DFT results

Q: What does HSE06-D3(BJ)//r²SCAN+rVV10 give for the reaction Zr* + 4 F* + 2 C2H6(g) → ZrF2(C2H5)2(g) + 2 HF(g) at the added Zr atom (originally bonded to 6 F) on β-ZrF₄(100) slab with one ZrF₄ unit added (1.54 nm² slab cell) (remark: r2SCAN+rVV10 missed its lab check on which materials etch)?
A: The net reaction energy per atom removed is 6.42 eV.

Task: estimate the ωB97M-V//r²SCAN+rVV10 result for the reaction Al* + 3 F* + 3 H(Me2amd)(g) → Al vacancy + Al(Me2amd)3(g) + 3 HF(g) (Me2amd = N,N'-dimethylacetamidinate) at a top Al atom (originally bonded to 3 O and 3 F) on surface-fluorinated α-Al₂O₃(0001), 15.3 F nm⁻² (1.37 nm² slab cell) (remark: r2SCAN+rVV10 missed its lab check on which materials etch).
Answer: net reaction energy per atom removed 5.61 eV

Q: What does RPBE//r²SCAN+rVV10 give for the etch reaction AlF3(s) + 2 Hacac(g) → AlF(acac)2(g) + 2 HF(g) of bulk AlF3 (R-3c) (remark: only r2SCAN+rVV10 has a lab check's verdict)?
A: The net reaction energy per atom removed is 1.30 eV.

Task: estimate the r²SCAN+rVV10 result for the reaction Hf* + 4 Cl* + 4 CH4(g) → Hf vacancy + Hf(CH3)4(g) + 4 HCl(g) at a top Hf atom (originally bonded to 4 O and 3 Cl) on HfO₂(1̄11) (monoclinic, chlorinated surface, 9.2 Cl/nm²) (1.31 nm² slab cell) (remark: this method missed its lab check on which materials etch; includes the strain of a crowded layer; may include a rearrangement of the surface).
Answer: net reaction energy per atom removed 10.61 eV

Task: estimate the ωB97M-V//r²SCAN+rVV10 result for the reaction Zr* + 4 F* + Ga(NMe2)3(g) → Zr vacancy + ZrF3(NMe2)(g) + GaF(NMe2)2(g) at a top Zr atom (originally bonded to 6 F) on (1̄11) face of β-ZrF₄ (1.80 nm² slab cell) (remark: r2SCAN+rVV10 missed its lab check on which materials etch).
Answer: net reaction energy per atom removed 3.19 eV